Simulation summary

formula, system, theory, remark, quadrupole coupling C_Q of ⁷¹Ga [MHz]
amorphous InGaZnO4 generated with a cooling rate of 3 K/ps, "Ga atom (bonded to 4 O at 1.79 to 1.87 Å), defect-free, quenched sample 5", HSE06 on r²SCAN geometries, such values missed their lab check; a learned potential made the glass, 22.5